- WMoN2 (P6_3/mmc): DFT (PBE) theoretical density 12.50 g/cc, mean distance to the closest neighbouring atom 2.170 Å, lattice parameter a 2.866 Å, unit-cell parameter c 11.49 Å, average distance from the W site to its 6 nearest neighbors 2.147 Å